Simulation summary

Formula & Space group & Case & Theory & Enthalpy difference with respect to the R3c structure [meV per atom] \\
\hline
bismuth scandate & Pm3̄m & at 5 gigapascals & DFT-PBEsol & 306.0 \\